Computed values

With r2SCAN, we obtain for As2 Ga4 In1 N3 (R3m) a near-Fermi-level density of states (DOS, window half-width ≈ 0.2 eV) of 0.097 states/eV per atom. With LDA, we obtain for Hf1 S2 Te2 Zr1 (P3̄m1) (remark: without LO-TO splitting) an ω_max(Γ) of 320 cm⁻¹. With HSE06, we obtain for Ba2 O8 Ti3 (C2/m) an average distance from Ba to its 3 nearest neighbors of 2.548 Å. Calculations on Ru3Al5 (I4mm) with PBEsol (remark: without LO-TO splitting) yield an ω_max(Γ) of 401 cm⁻¹. With optPBE-vdW, we obtain for Be2 Hg3 Se5 (R3m) a V/N of 25.3 Å³ per atom. With LDA, we obtain for TiNbTaN3 (Cm) (remark: doubtful: it includes the strain energy of another functional's geometry) a formation energy per atom of -1.90 eV atom⁻¹. With HSE06, we obtain for Cu3Au-type Mn₃Ge (-1% biaxial strain in the (001) plane) (remark: doubtful) a V/N of 16.6 Å³ per atom. Calculations on Ni5 Sb1 Te2 (I4/mmm) with r2SCAN (remark: doubtful: it includes the strain energy of another functional's geometry) yield a formation energy per atom of -0.19 eV atom⁻¹. Calculations on Au1 Mo1 Pt2 (P4/mmm) with r2SCAN yield a frequency of the lowest Γ-point optical mode (negative values denote imaginary frequencies) of 60.32 cm⁻¹. With WC, we obtain for Ba1 Ca2 P1 Sb1 (P4mm) (remark: doubtful: it includes the strain energy of another functional's geometry) a formation energy per atom of -1.04 eV atom⁻¹. With HSEsol, we obtain for In2 N1 P1 (P3m1) (-0.75% biaxial strain in the (0001) plane) a calculated E_gap of 0.00 eV. With PBEsol, we obtain for N1 Pt1 Ta3 (Pmmm) a V/N of 14.5 Å³ per atom. Calculations on Al2 Ga1 N4 Y1 (Pmm2) (+2.4% uniaxial strain along [010]) with r2SCAN+D3(BJ)-ATM yield a strain energy of 2.644 meV per atom and a uniaxial stress (+ tensile, − compressive) of 2.778 GPa. Calculations on O4 Sn1 Ti1 (I4̄m2) (1 + 1 superlattice) with PBEsol yield a highest zone-center phonon frequency of the computed cell of 760.8 cm⁻¹. With HSE06, we obtain for Ba4PtP (P2/m) (remark: without LO-TO splitting) an ω_max(Γ) of 206 cm⁻¹. With PET-MAD-S 1.6 (machine-learned potential), we obtain for Cu1 Ga1 Se3 Zn1 (Cm) a Tr(κ_L)/3 at 300 K of 6.713 W/(m K) and an average lattice thermal conductivity of the isotopically pure crystal at 300 K of 6.796 W/(m K). Calculations on In2P2S2Te5Se (P1) with r2SCAN yield a directionally averaged hole effective mass (harmonic mean) of 0.654 m₀, a highest zone-center phonon frequency of the computed cell of 517.9 cm⁻¹ and a ΔH_mix relative to InPSSe₃ (P1) and InPSTe₃ (P1) of 5.522 meV per atom. With GLLB-SC, we obtain for Ga2 S2 Te1 (I4₁md) (+1.5% uniaxial strain along [100]) a calculated minimum direct band gap of 3.600 eV. Calculations on Ni1 Sb1 Zr2 (Amm2) with r2SCAN yield a V/N of 19.8 Å³ per atom. Calculations on Bi1 In3 Te6 (R3m) with r2SCAN+rVV10 yield a frequency of the lowest Γ-point optical mode (negative values denote imaginary frequencies) of -46.18 cm⁻¹. Calculations on PtPbS2Se (C2/m) with r2SCAN+rVV10 yield a formation energy per atom of -0.26 eV atom⁻¹. With r2SCAN, we obtain for In2 Mg1 O6 Sn1 (R3) (+1% uniaxial strain along [1-100]) a frequency of the lowest Γ-point optical mode (negative values denote imaginary frequencies) of 138.6 cm⁻¹, an average electronic part of the relative permittivity of 4.030 and a polarization-averaged long-wavelength refractive index of 2.007. With HSE06, we obtain for Ca2FeO3 (P-3m1) a total magnetic moment per atom of 0.67 μ_B/atom. With r2SCAN, we obtain for Pb4 S3 Se3 Zn2 (P3m1) a formation energy per atom of -0.58 eV atom⁻¹. Calculations on Cu3 Sr1 Zn2 (P6/mmm) with SevenNet-0 (machine-learned potential) yield a K_0 of 66 GPa. With LDA (VWN), we obtain for ScGeS (P4/nmm) a near-Fermi-level density of states (DOS, window half-width ≈ 0.2 eV) of 0.328 states/eV per atom. Calculations on Ge1 O6 Ru2 (P3̄1m) with SevenNet-l3i5 (machine-learned potential) (remark: without LO-TO splitting) yield an ω_max(Γ) of 710 cm⁻¹. Calculations on Cd2 Hg1 Mg1 Se4 (I4̄2m) (-1.2% biaxial strain in the (001) plane) with r2SCAN (remark: without LO-TO splitting) yield an ω_max(Γ) of 289 cm⁻¹. In the lab, unstrained GaTe (monoclinic, C2/m) shows a density of 5.44 g/cm³. Calculations on rock-salt gallium telluride (+1.5% biaxial strain in the (001) plane) with PBEsol yield a crystal density of 6.604 g/cc, a mean NN distance of 2.870 Å, a shortest Ga–neighbor distance in the first coordination shell of 2.870 Å, a distance from gallium to the furthest atom in its first coordination sphere of 2.940 Å and an out-of-plane strain ε_⊥ for the (001) orientation of -0.945 %. Calculations on Ga1 O6 Y3 (R3) with r2SCAN (remark: doubtful) yield a directionally averaged hole effective mass (harmonic mean) of 2.776 m₀. Calculations on NaAl2BiO6 (R3) with LDA yield a directionally averaged hole effective mass (harmonic mean) of 2.723 m₀. Calculations on CaPd2P2 (P4/mmm) with r2SCAN-L yield a near-Fermi-level density of states (DOS, window half-width ≈ 0.2 eV) of 0.362 states/eV per atom.